First-principles data

Formula & Space group & Case & Method & Remark & Result \\
\hline
In6GaNAs6 & Cm & neutral In-on-As antisite (site 3 of 6), 42-atom cell & HSE12s & doubtful: the moment doesn't fit the electron count, so bands are partly filled on this k-mesh & theoretical gap between filled and empty levels 0.000 eV; net spin moment of the cell 1.5 μB; largest spin moment on one atom 0.196 μB \\
trigonal BaSr$_2$MgSi$_2$O$_8$ & P-3m1 & In-on-Si substitution (InSi), on 1 of 6 sublattice sites & RS-DDH & - & theoretical gap between filled and empty levels 3.572 eV; net spin moment of the cell 1 μB; largest spin moment on one atom 0.562 μB \\
monoclinic Ga$_6$AlP$_3$As$_4$ & Cm & neutral vacant As site (VAs) (site 1 of 4), supercell of 42 atoms & DD-PBE0 & doubtful: the step to a band edge, which was taken from another method's bands, may not hold here & theoretical gap between filled and empty levels 0.000 eV \\
Ga4Al2N3P3 & R3 & neutral P vacancy (site 1 of 3), 24-atom cell & r²SCAN & - & theoretical gap between filled and empty levels 0.000 eV \\
Ru3Te8 & R-3 & P substituting for Te (3-fold site), 1 in 24 & r²SCAN & - & theoretical gap between filled and empty levels 0.000 eV \\
HfSn3S6Se2 & Pm & neutral Sn vacancy (next to 2 S and 4 Se), 24-atom cell & rev-vdW-DF2 & - & theoretical gap between filled and empty levels 0.000 eV \\
trigonal Ge$_5$C & P-3m1 & neutral vacant C site (VC), supercell of 36 atoms & LDA & - & theoretical gap between filled and empty levels 0.000 eV \\
tetragonal Cu$_2$CdSnTe$_4$ & I-42m & - & B3LYP & - & theoretical gap between filled and empty levels 0.832 eV \\
monoclinic ZnAs$_2$ & - & Hg-on-Zn substitution (HgZn) (site 2 of 2), on 1 of 16 sublattice sites & LDA & - & theoretical gap between filled and empty levels 0.185 eV \\
Ga5AlPSb5 & P1 & Sn substituting for Sb (site 5 of 5), 1 in 10 & r2SCAN+SOC & - & theoretical gap between filled and empty levels 0.000 eV \\
KHgC2N2I & Cmcm & neutral I-on-Hg antisite, 28-atom cell & r2SCAN+rVV10 & - & theoretical gap between filled and empty levels 0.000 eV \\
monoclinic Cd$_2$HgO$_3$ & Cm & - & GGA-PBEsol & - & theoretical gap between filled and empty levels 0.000 eV \\